Simulation summary

Gd4ScN5 (space group R-3m, #166) | r²SCAN | ΔEf -1.81 eV/atom
Mg2CoH5 (space group I4mm, #107) | HSE | calculated minimum vertical gap between the valence and conduction bands 2.65 eV
BaMn3O4 (space group I-42m, #121) | r²SCAN+U, by a search for non-collinear orders | net moment μ_net with unconstrained spin directions 1.60 μB per formula unit
ZrTaN2 (space group Pnma, #62) | r²SCAN | net magnetization 0.00 μB per atom
CoMnO3(OH) (space group Pm) | r²SCAN | modulus of rigidity (G) 146 GPa | Young's modulus E 357 GPa
pyroxene-type BiGaO3 | GGA-PBE | ΔEf -1.51 eV/atom
NbB12 (space group Fm-3m, #225) | GGA-PBE | volumetric mass density 3.72 g/cm3 | energy relative to competing phases 130 meV/atom | cohesive energy 6.34 eV/atom | Fermi-level density of states 0.13 per eV per atom
ThSeS (space group P4/nmm, #129) | r²SCAN+rVV10 | bulk elastic modulus 92 GPa